Computed values

Formula; Theory; Atomic charge of Ru in the first reactant from Hirshfeld population analysis [e]; R_C–H (reacting bond in reactant 2) [Å]; MBO of the reacting C–H bond in reactant 2; q(C) (Hirshfeld, second reactant) [e]
gas-phase oxidative addition Ru(CH3)Cp(CO) + CH4 → RuH(CH3)2Cp(CO); ωB97X-D3(BJ); 0.32; 1.10; 1.00; -0.17